Calculated properties

| Formula | System | Theory | Remark | ΔΔE_TS (covered − clean, each vs. gas phase) [eV] |
|---|---|---|---|---|
| F–H bond scission in adsorbed HF on Ru(0001) with a F precoverage of 11.8 × 10^14 cm⁻² | 1.02 nm² of surface per periodic cell | optB88-vdW//rev-vdW-DF2 | the same calculation in rev-vdW-DF2 missed its lab check on clean surfaces' barriers; it binds differently on the clean surface | 0.94 |